Computed values

With BEEF-vdW, we obtain for Nb substituting for Ru in Ru2B3 (P63/mmc) (1 in 16) (remark: doubtful: it includes the strain energy of another functional's geometry) an energy of substitution of 0.31 eV. With HSE06, we obtain for substitutional Te on the S site in LiYbS2 (lithium ytterbium sulfide) (R-3m, no. 166) (1 out of 14) (remark: doubtful: it includes the strain energy of another functional's geometry) an energy of substitution of 0.81 eV. Calculations on substitutional Ti on the Sc site (next to 1 Pd, 4 Rh and 3 Zn) in Sc4Rh2PdZn (R-3m, no. 166) (1 out of 16) with HSE06 yield an energy of substitution of 0.70 eV. With OFR2, we obtain for substitutional vanadium on the Cr site in TaWCr2 (Fm-3m, no. 225) (1 out of 16) (remark: doubtful: it includes the strain energy of another functional's geometry) an energy of substitution of -0.07 eV. With r2SCAN+D3(BJ), we obtain for Ta substituting for W (site 1 of 2) in NbW2MoS8 (P1) (1 in 6) an energy of substitution of -0.74 eV. With PBEsol, we obtain for substitutional Li on the Au site in NbAu2 (Cmcm, no. 63) (1 out of 24) an energy of substitution of 0.35 eV. Calculations on substitutional Cl on the O site in YAsO (Cm, no. 8) (1 out of 10) with PBEsol yield an energy of substitution of 3.92 eV. Calculations on Te substituting for S (site 1 of 3) in orpiment (As2S3) (P21/c) (1 in 24) with optB86b-vdW (remark: doubtful: it includes the strain energy of another functional's geometry) yield an energy of substitution of 0.51 eV. With HSE06, we obtain for P substituting for N (site 2 of 2) in LiCaGaN2 (P21/c) (1 in 16) an energy of substitution of 1.27 eV. With BEEF-vdW, we obtain for substitutional Sn on the In site (site 3 of 5) in In5N3P2 (Cm, no. 8) (1 out of 15) an energy of substitution of 0.15 eV. With HSE06, we obtain for Pd substituting for Ni (next to 3 Al, 1 Cu, 3 Ni and 4 Ti) in Ti2Ni3CuAl2 (P3m1) (1 in 12) an energy of substitution of -0.27 eV. With r2SCAN, we obtain for substitutional Re on the Co site in PdCoO2 delafossite (1 out of 7) (remark: doubtful) an energy of substitution of 1.44 eV. With optB88-vdW, we obtain for substitutional Pd on the Ni site in NiAu3 (C2/m, no. 12) (1 out of 8) (remark: doubtful: it includes the strain energy of another functional's geometry) an energy of substitution of -0.55 eV. Calculations on substitutional As on the P site in Cu3PS4 (copper thiophosphate) (I-42m, no. 121) (1 out of 4) with HSE06 (remark: doubtful: it includes the strain energy of another functional's geometry) yield an energy of substitution of 0.83 eV. With PET-MAD-S 1.6 (machine-learned potential), we obtain for substitutional vanadium on the Si site in B20 nickel monosilicide (1 out of 16) an energy of substitution of -0.86 eV. Calculations on Se substituting for S in Ba2SH2 (P-3m1) (1 in 6) with r2SCAN yield an energy of substitution of 0.16 eV. Calculations on substitutional Se on the S site in rhombohedral β-CuCNS (1 out of 8) with HSE06 yield an energy of substitution of 0.41 eV. With PBEsol, we obtain for substitutional As on the Sb site (site 1 of 3) in In8P5Sb3 (P1, no. 1) (1 out of 6) (remark: doubtful: it relaxed to a cell whose proportions differ from the given one's by over 8%) an energy of substitution of -0.37 eV. Calculations on substitutional Cd on the Mg site in MgBeSi2P4 (I-4, no. 82) (1 out of 4) with HSE06 (remark: doubtful: it includes the strain energy of another functional's geometry) yield an energy of substitution of 0.90 eV. With HSE06, we obtain for substitutional Fe on the Co site in Ta2CrCo3 (R-3m, no. 166) (1 out of 12) an energy of substitution of 0.68 eV. With HSE06, we obtain for substitutional Sb on the Te site (site 2 of 4) in Cd3STe2 (P1, no. 1) (1 out of 8) (remark: doubtful: it includes the strain energy of another functional's geometry) an energy of substitution of 1.95 eV. Calculations on substitutional Co on the Cu site in La2AuCu2 (P4/mbm, no. 127) (1 out of 12) with PBEsol yield an energy of substitution of 0.00 eV. With r2SCAN, we obtain for substitutional Ga on the In site (site 2 of 2) in Mg12RhIn3 (P4/mmm, no. 123) (1 out of 6) an energy of substitution of 0.15 eV. Calculations on substitutional Ag on the Cu site (site 3 of 3) in Cu2C3S3 (P-1, no. 2) (1 out of 8) with r2SCAN yield an energy of substitution of 0.26 eV. With r2SCAN, we obtain for substitutional Pt on the Ir site in RuIr (I4_1/amd, no. 141) (1 out of 16) (remark: doubtful) an energy of substitution of 0.09 eV. With PET-MAD-S 1.6 (machine-learned potential), we obtain for Pt substituting for Cu in Sr2CuO3 (Immm) (1 in 5) an energy of substitution of 0.29 eV. With PET-OMat-S (machine-learned potential), we obtain for Pd substituting for Ni (12-fold site) in Ti5Ni7 (P-3m1) (1 in 21) an energy of substitution of 0.05 eV. With PET-OMat-S (machine-learned potential), we obtain for V substituting for Ti in Ti2MoCo (Fm-3m) (1 in 16) an energy of substitution of 0.18 eV. Calculations on substitutional Al on the Ga site (site 2 of 5) in Rh3Ga5 (P-1, no. 2) (1 out of 20) with MACE-MPA-0 (machine-learned potential) yield an energy of substitution of -0.50 eV. Calculations on P substituting for As in Sc2CoAs (Amm2) (1 in 6) with PBEsol yield an energy of substitution of -0.54 eV. With LDA, we obtain for substitutional Zn on the Cu site in SrLaCuTe3 (Cmcm, no. 63) (1 out of 6) (remark: doubtful: it includes the strain energy of another functional's geometry) an energy of substitution of 0.26 eV. With r2SCAN, we obtain for substitutional Ge on the S site (site 3 of 3) in enargite-type Cu3SbS4 (1 out of 16) an energy of substitution of 1.58 eV.